We ran r2SCAN+rVV10 on B–P–Zr–Li–O glass (18.9 at.% B, 7.8 at.% P, 6.7 at.% Zr, 3.7 at.% Li and 63 at.% O) (remark: a learned potential made the glass) and found that its material density is 2.928 g cm⁻³, its Young's modulus E is 68.163 GPa, its mean number of nearest neighbours around a cation is 3.986, its bond length (mean) is 1.686 Å and its formation energy E_f is -2.729 eV per atom.
When amorphous Hf75Si17La8 oxide is calculated with r2SCAN+rVV10 (remark: a learned potential made the glass), the material density is 8.082 g cm⁻³, the Young's modulus E is 132.211 GPa, the mean number of nearest neighbours around a cation is 6.165, the bond length (mean) is 2.095 Å and the formation energy E_f is -3.605 eV per atom.